Crystal; Symmetry; Case; Theory; Remark; Result
MnAu2Ga; Fm-3m; -1.2% uniaxial strain along [110]; HISS; -; V/N 16.8 Å³ per atom
ordered Rb0.5K2.5P; P3m1, no. 156; +0.75% equibiaxial strain in (0001); HSE; -; "calculated minimum direct band gap 0.822 eV; total energy per atom referenced to zero strain 0.471 meV atom⁻¹; half-trace of the in-plane stress tensor (compression negative) 0.274 GPa"
Mg2Zn4S5Se; P3m1, no. 156; -; TASK; -; directionally averaged hole effective mass (harmonic mean) 0.525 m_e
InGa3PBi3; Pmm2, no. 25; -; vdW-DF3-opt1; -; formation energy per atom 0.03 eV per atom
AlB2Sb3; P3m1; -; rMS-RPBEl; -; V/N 22.0 Å³ per atom
B5N4P; I-4, no. 82; under uniaxial strain of +0.8% in the [001] direction; PET-OMat-S (machine-learned potential); -; "Tr(κ_L)/3 at 300 K 170.8 W/m·K; phonon thermal conductivity κ_ph in the plane normal to c at 300 K 169.2 W/m·K; c-axis lattice thermal conductivity at 300 K 174.0 W/m·K; directionally averaged lattice thermal conductivity at 300 K without isotope scattering 194.5 W/m·K"
LiMgLaPd2; I-4m2; -; vdW-DF-cx; -; N(E) within ~0.2 eV of E_F 0.483 states/eV per atom
Cs2MoOBr5; I4mm, no. 107; +1.5% equibiaxial strain in (001); PBEsol+SOC; -; total magnetic moment per atom 0.11 μB per atom
Cd2Hg2SSe3; P3m1; -; Stillinger-Weber (force field); -; lowest zone-centre optic mode frequency (negative when imaginary) 37.37 cm-1
Rb2CuAuC4; Pmmm, no. 47; under 1.5 GPa pressure; HSE; without LO-TO splitting; highest phonon wavenumber at q = 0 (without LO–TO splitting) 2099 cm-1
Ba3As2P4N8O6; P-1, no. 2; -; SCAN; doubtful: it includes the strain energy of another functional's geometry; formation energy per atom -1.59 eV per atom
SrCa3Sb4N4; Cm, no. 8; -; r²SCAN; -; "N(E) within ~0.4 eV of E_F 0.070 states/eV per atom; highest Gamma-point phonon wavenumber of the calculated cell 641.1 cm-1; mixing enthalpy with respect to P21/m CaSbN and P21/m SrSbN 10.75 meV atom⁻¹"
TiNbO4; I-4m2, no. 119; -; r2SCAN-L; -; V/N 12.4 Å³ per atom
SrMgCd5; I-4m2, no. 119; -; HSE; doubtful: it includes the strain energy of another functional's geometry; formation energy per atom -0.24 eV per atom
W7Cu; C2/m, no. 12; -; GGA-PBEsol; -; B_0 299 GPa
ordered Al1.5Ga0.5Te3; P1, no. 1; -; TPSSh; -; calculated E_g 1.10 eV